{"compound": "clean TiN(100) surface", "system": "C atom (bonded to 3 H and S) of intact adsorbed MeSO3H, adsorbed at an areal density of 0.86/nm²", "method": "r²SCAN on r²SCAN+rVV10 geometries", "remark": "at best metastable, as a reacted form is lower", "net Bader charge of the carbon atom in the ground state [e]": -0.10, "Bader charge on C in the core-hole state, including the charge of the hole [e]": -1.23, "Bader electrons gained by the adsorbate upon core-hole creation (overestimates the charge transfer)": 0.79}